Simulation summary

Mg3CdZn2S6 [P3m1] (on the lattice of Mg3CdZn2Se6) was studied in revPBE, where its harmonic mean of the directional hole effective masses equals 0.652 m0. Ge6Si5Sn [Pm] was studied in r2SCAN, where its harmonic mean of the directional hole effective masses equals 0.143 m0.